{"compound": "Si", "space_group": "Fd-3m", "system": "interstitial Cu at the perfect 60° dislocation, Burgers vector 1/2⟨110⟩, line along ⟨110⟩, glide plane (111), core structure: glide set, with a 5/7 ring and its core atoms paired along the line, one defect per 15.4 Å of line", "method": "DFT-r2SCAN", "remark": "not checked against measurements", "transition level above the bulk valence band (+1/0, in the bulk) [eV]": 0.66}
{"compound": "GaAs", "space_group": "F-43m", "system": "Si on Ga's site at the As core of the 90° Shockley partial, Burgers vector 1/6⟨112⟩, line along ⟨110⟩, glide plane (111), core structure: glide set, with the double-period reconstruction, one defect per 16.0 Å of line", "method": "HSE06 on r²SCAN geometries", "remark": "not checked against measurements; includes the potential of a charged line, which depends on the cell", "transition level above the bulk valence band (+1/-2, at the core) [eV]": 0.69, "transition level above the bulk valence band (-2/-3, at the core) [eV]": 1.02}
{"compound": "silicon carbide", "space_group": "#186", "system": "Cu_Si at the C-core 90° Shockley partial in the basal plane, 4H polytype, Burgers vector 1/3⟨1-100⟩, line along ⟨11-20⟩, glide plane (0001), core structure: glide set, with the double-period reconstruction, one defect per 12.3 Å of line", "method": "HSE06 on r²SCAN geometries", "remark": "not checked against measurements", "transition level above the bulk valence band (-1/-2, in the bulk) [eV]": 1.87, "transition level above the bulk valence band (-2/-3, in the bulk) [eV]": 2.77}